(-103) twin interface in monoclinic HfO2 | r2SCAN meta-GGA (remark: not checked against measurements; a lower structure may exist; may depend on the cell's size) | W_sep (to plain, relaxed crystal faces): 3.12 J/m2
Si(100)-(2×1), with one H on each dimer atom, reaction Si-H* + MoO2Cl2 → Si-(MoO2Cl2·H)*, 1.18 nm² cell | optB88-vdW//r2SCAN+rVV10 (remark: r2SCAN+rVV10 missed its lab check on barriers) | ETS relative to the separated reactants: 0.16 eV
an isolated pair of neutral O and Zn atoms, lowest electronic state found, relative to the separate atoms | scalar-relativistic MP2 (remark: not checked against measurements) | interaction potential at an internuclear distance of 1.5 Å: -1.529 eV | interaction potential at an internuclear distance of 1.6 Å: -2.086 eV
gas-phase reaction GeMe3(NHtBu) → GeMe3(NH2) + Me2C=CH2 | transition-state theory on ωB97M-V//PBE0-D3(BJ) (remark: not checked against measurements) | log10 of the high-pressure-limit rate constant in s⁻¹ at 200 °C: -17.4 | log10 of the high-pressure-limit rate constant in s⁻¹ at 300 °C: -12.0 | log10 of the high-pressure-limit rate constant in s⁻¹ at 400 °C: -8.2